{"compound": "Li8NiTa7O24", "space_group": "P1", "method": "r²SCAN", "rigidity modulus [GPa]": 67, "elastic modulus (E) [GPa]": 158}
{"compound": "CrB-type HfAl", "space_group": "Cmcm", "method": "r²SCAN", "rigidity modulus [GPa]": 81, "elastic modulus (E) [GPa]": 201}
{"compound": "LaMg2ZnP3", "space_group": "P63/mmc", "method": "r²SCAN", "rigidity modulus [GPa]": 39, "elastic modulus (E) [GPa]": 99}
{"compound": "Lu₈FeGe₃O₂₀", "space_group": "P1", "method": "r²SCAN", "rigidity modulus [GPa]": 56, "elastic modulus (E) [GPa]": 140}
{"compound": "Ag₂HgGeTe₂Se₂", "space_group": "C2", "method": "r2SCAN+rVV10", "rigidity modulus [GPa]": 13, "elastic modulus (E) [GPa]": 33}
{"compound": "Pt₆AlSn", "space_group": "P4/mmm", "method": "r²SCAN", "rigidity modulus [GPa]": 82, "elastic modulus (E) [GPa]": 219}
{"compound": "NbW15Rh48", "space_group": "Fmm2", "method": "r²SCAN", "rigidity modulus [GPa]": 147, "elastic modulus (E) [GPa]": 381}
{"compound": "GeNbSe₆", "space_group": "P1̄", "method": "r2SCAN+rVV10", "rigidity modulus [GPa]": 19, "elastic modulus (E) [GPa]": 48}
{"compound": "Ru2B3", "space_group": "P63/mmc", "method": "LDA", "rigidity modulus [GPa]": 197, "elastic modulus (E) [GPa]": 495}
{"compound": "Mg₄Te₃S", "space_group": "I4̄2m", "method": "r2SCAN+rVV10", "rigidity modulus [GPa]": 15, "elastic modulus (E) [GPa]": 40}
{"compound": "Cs₃P₂I₉", "space_group": "P3̄m1", "method": "r2SCAN+rVV10", "rigidity modulus [GPa]": 10, "elastic modulus (E) [GPa]": 24}
{"compound": "MoCr₇", "space_group": "R3̄m", "method": "GGA-PBEsol", "rigidity modulus [GPa]": 126, "elastic modulus (E) [GPa]": 329}
{"compound": "Pt₅Te₄", "space_group": "P2₁/c", "method": "r²SCAN", "rigidity modulus [GPa]": 41, "elastic modulus (E) [GPa]": 110}
{"compound": "CuHgInTe₃", "space_group": "C222", "method": "r2SCAN+rVV10", "rigidity modulus [GPa]": 18, "elastic modulus (E) [GPa]": 48}
{"compound": "Pd₃As", "space_group": "I4̄", "method": "r²SCAN", "rigidity modulus [GPa]": 24, "elastic modulus (E) [GPa]": 70}
{"compound": "TlFe(BO₃)₂", "space_group": "R3̄", "method": "r2SCAN+U", "rigidity modulus [GPa]": 69, "elastic modulus (E) [GPa]": 182}